Computed values

compound, space group, method, ε∞ (isotropic average), zero-frequency electronic refractive index (directional average), birefringence (ne − no)
LiY2C3O9F, P-6m2, r²SCAN, 3.008, 1.734, -0.185